Task: estimate the HISS+SOC result for the (101) surface plane of Sc3Rh2Al (No. 123) (12.3 Å thick film) (remark: doubtful).
Answer: DOS near E_F (about ±0.2 eV) 0.422 states/eV per atom